Simulation summary

Within r²SCAN+rVV10, Na6SbP (P-6m2) is found to have a formation energy from the elements of -0.5 eV atom⁻¹.
RuY2Zn4 (P4/nmm) was studied in r²SCAN, where its formation energy from the elements equals -0.4 eV atom⁻¹.
Within r²SCAN, K3ReCl2F6 (C2/m) is found to have a formation energy from the elements of -2.5 eV atom⁻¹.
Hf2CuB2 (Cmmm) was studied in r²SCAN, where its formation energy from the elements equals -0.7 eV atom⁻¹.
Within r²SCAN+U, La2O6VZn (P21/c) is found to have a formation energy from the elements of -3.1 eV atom⁻¹.
CaMg3Ni8 (R3m) was studied in r²SCAN, where its formation energy from the elements equals -0.1 eV atom⁻¹.
NiZn11Zr (C2/m) was studied in r²SCAN, where its formation energy from the elements equals -0.2 eV atom⁻¹.
Au4Ga3SiSr2 (P-4m2) was studied in r²SCAN, where its formation energy from the elements equals -0.6 eV atom⁻¹.
Cr8P5 (Amm2) was studied in r²SCAN, where its formation energy from the elements equals -0.4 eV atom⁻¹.
Within r²SCAN, Nb14SbW (Cmmm) is found to have a formation energy from the elements of -0.1 eV atom⁻¹.
BiP2RbS6 (P21) was studied in r²SCAN+rVV10, where its formation energy from the elements equals -0.6 eV atom⁻¹.
Within r²SCAN+rVV10, aluminum bromide (C2/m) is found to have a formation energy from the elements of -1.2 eV atom⁻¹. In the lab, AlBr3 (P21/c) shows a formation enthalpy of -527 kJ/mol (298 K).